DFT results

monoclinic yttrium indium gallium nitride (Y6InGaN8) (#12), +0.8% [010] uniaxial strain by DFT (LDA) (remark: doubtful) -> average electron effective mass 0.31 mₑ